[rev-vdW-DF2//r²SCAN+rVV10] bare Si0.5Ge0.5(100), with buckled dimers (p(2×2)), etch step (*Ge)(*GeF)(*Si)SiF → (*Ge)(*Si)SiF2 + *Ge (F moving from its neighbour; once the site has reacted with 1 F2), 1.22 nm² cell (remark: not checked against measurements; one random arrangement of the alloy): reaction energy = -0.02 eV
[ωB97M-V//r²SCAN+rVV10] fluorinated (110) surface of rutile SnO2 bearing 9.3 F atoms per nm², reaction Sn* + 4 F* + 3 HBr(g) → Sn vacancy + SnFBr3(g) + 3 HF(g) at a top Sn atom (originally bonded to 5 O and 1 F), 1.29 nm² surface cell (remark: r2SCAN+rVV10 missed its lab check on which materials etch; sensitive to the slab's thickness): overall reaction energy per removed atom = 4.25 eV
[rev-vdW-DF2] (101) surface of α-cristobalite SiO2 with 4.9 Q³ silanols/nm², band of the bend of OH bonded to Si (mixed with the Si-O stretch of OH bonded to Si; motion of the slab's own bonds; 3 modes per cell) at the reacting site after the step O-H* + HfBr4 → O-HfBr3* + HBr, cell area 1.6 nm² (remark: such values missed their lab check in r2SCAN+rVV10; the product may have lower forms; less sure, as it couples to atoms that were held): intensity-weighted ⟨ν̃_harm⟩ = 856 cm-1
[optB86b-vdW] bilayer of GaSe-type GaInS2 (S-In-Ga-S from the bottom) on PtSe2 in AbC BccB stacking, bottom-up stacking notation, uppercase anions, strained into a commensurate 1×1 cell (remark: not checked against measurements; sensitive to the choice of valence shells): energy relative to AbC AbbA stacking = 5.17 meV per unit cell, vdW gap d_vdW (atomic plane to atomic plane) = 3.043 Å
[r²SCAN+rVV10] monolayer of AlGaTe3 adopting the α-In2Se3 structure, layer sequence Te–Ga–Te–Al–Te from top to bottom, relaxed from a polar starting structure with the fourfold-coordinated metal at the bottom and the sixfold-coordinated one on top (remark: not checked against measurements; the polar form is unstable; another form is lower than the polar one): separation of the two outermost atomic planes = 6.90 Å, height of the middle anion above the metals' mean = 0.396 Å, OOP 2D polarization (positive when pointing up) = -8.69 pC/m, out-of-plane electrostatic potential difference Δφ, vacuum above minus below = -0.981 V
[hybrid DFT (HSE06)] (Y, V) co-doped monoclinic HfO2 (P21/c) with 9.38% Y and 9.38% V on the cation sites, 0 GPa, Hf26Y3V3O64 quasirandom supercell, single configuration (remark: not checked against measurements): calculated band-gap energy (counting any defect levels) = 3.58 eV
[DFT (r2SCAN)] ordered Hf0.5Zr0.5O2 (space group Pc), C–Ta defect pair (C_O–Ta_Hf), polar orthorhombic phase, Hf and Zr in alternate (001) planes, charge -3, at a 4-fold site of O, C1 symmetry, local vibrational mode: the only one (remark: its lab check passed, but had no case like this): harmonic vibrational frequency shift on substituting ¹³C for the defect's ¹²C = -27.7 cm-1
[(RPA+rSE)@PBEsol//r²SCAN+rVV10] initially clean InP(110) after adsorption of 10.9 Br atoms per nm², reaction 1/2 Br2(g) → Br(surface), 1.47 nm² surface cell (remark: r2SCAN+rVV10 missed its lab check on metals; a rebuilt layer, which a real surface needn't reach): mean ΔE_rxn from zero up to this coverage = -1.38 eV